Calculated properties

Within rev-vdW-DF2, the dissociation of N(CH$_3$)$_2$* into CH$_3$NCH$_2$* and H* on the Al-terminated Al$_3$Ta(110) surface precovered with 17.2 Al atoms/nm² (periodic surface cell of 1.4 square nanometres) (remark: this method missed its lab check on clean surfaces' barriers; the barrier may be too high, as the path starts above the reactants' lowest state; the saddle has no imaginary mode on a rigid slab) is found to have an activation energy (E$_a$) relative to the adsorbed reactant state of 1.78 eV and a transition-state energy relative to that on the clean surface, both referenced to the gas phase of 0.43 eV. the reaction CH3CH(CH3)NH2* → CH3CH(CH3)NH* + H* on Co/Si-terminated CoSi2(110) was studied in r2SCAN+rVV10//rev-vdW-DF2 (remark: the same calculation in rev-vdW-DF2 missed its lab check), where its activation energy (E$_a$) relative to the adsorbed reactant state equals 0.76 eV and its apparent activation energy relative to the gas-phase reactant equals -0.65 eV. the reaction Ni(EtCp)2* → Ni(cyclo[C(CHCH3)CHCHCHCH])(EtCp)* + H* on Ni/Si-terminated NiSi(111) precovered with 3.9 CH3 per nm² (periodic surface cell of 1.54 square nanometres) was studied in RPBE//rev-vdW-DF2 (remark: the reactant is unbound in this method, so this means little), where its activation energy (E$_a$) relative to the adsorbed reactant state equals 0.85 eV. Within optB88-vdW//rev-vdW-DF2, (CH$_3$)$_3$CNH$_2$(a) → CH$_3$C(CH$_2$)(CH$_3$)NH$_2$(a) + H(a) on the Mo(110) surface with a preadsorbed bromine density of 5.3 atoms/nm² (periodic surface cell of 1.12 square nanometres) (remark: the same calculation in rev-vdW-DF2 missed its lab check on clean surfaces' barriers; the layer rearranges into a higher form than its reference, and a lower one may exist) is found to have an activation energy (E$_a$) relative to the adsorbed reactant state of 0.94 eV and a transition-state energy relative to that on the clean surface, both referenced to the gas phase of 0.55 eV. Within RPBE//rev-vdW-DF2, the dissociation of adsorbed SiH$_2$I$_2$ into adsorbed SiH$_2$I and I on Mo/Si-terminated tetragonal MoSi$_2$(110) (remark: it probably has a faster way to split; further bonds break past the saddle) is found to have an activation energy (E$_a$) relative to the adsorbed reactant state of 0.18 eV and an apparent activation energy relative to the gas-phase reactant of -1.24 eV. Within RPBE//rev-vdW-DF2, the reaction Ru(CH2CHCHCH2)(CO)3* → Ru(CH2CHCHCH)(CO)3* + H* on Ru(0001) precovered with 10.1 O per nm² (1.59 nm² cell) (remark: a ligand is bound by another atom than usual; the reactant is unbound in this method, so this means little) is found to have an activation energy (E$_a$) relative to the adsorbed reactant state of 1.21 eV. the bond-scission step SiIN(C(CH$_3$)(NCH$_3$))(CH$_3$)* -> SiN(C(CH$_3$)(NCH$_3$))(CH$_3$)* + I* on Sc/Si-terminated ScSi(010) in the c < a < b axis setting was studied in rev-vdW-DF2 (remark: this method missed its lab check), where its activation energy (E$_a$) relative to the adsorbed reactant state equals 0.01 eV. Within optB88-vdW//rev-vdW-DF2, AlClI$_3$* dissociating to AlClI$_2$* + I* on Al/Cu-terminated η2-CuAl(001) (b < c < a) (remark: the same calculation in rev-vdW-DF2 missed its lab check) is found to have an activation energy (E$_a$) relative to the adsorbed reactant state of 0.00 eV.